DFT results

tetragonal ScNb₄C₄ (I4/m) by r2SCAN meta-GGA => density of states at the Fermi energy 0.20 per eV per atom
tetragonal CaFeSn₃ (I4mm) by r2SCAN meta-GGA => density of states at the Fermi energy 0.51 per eV per atom
orthorhombic SrPtBi (Pnma) by r2SCAN+rVV10 => density of states at the Fermi energy 0.48 per eV per atom
monoclinic Ti₄Ni₃Zn₂ (C2/m) by r2SCAN meta-GGA => density of states at the Fermi energy 0.78 per eV per atom